compound  system  functional  remark  net s spin on the atom (in its PAW sphere) [electrons]  net p spin on the atom (in its PAW sphere) [electrons]
InGaZnO4 in the amorphous phase  O atom (neighbours Ga at 1.83 Å (which has 4 O), Ga at 1.88 Å (4 O), Zn at 1.97 Å (4 O); 2.42 Å from the defect) at interstitial H (charge 0; as H on metal; nearest metals Zn at 1.7 Å, Zn at 2.7 Å, Zn at 2.8 Å, Ga at 2.9 Å and Zn at 3.0 Å)  LAK on r2SCAN geometries  a learned potential made the glass; this form is never the stable one in HSE06  0.008  0.083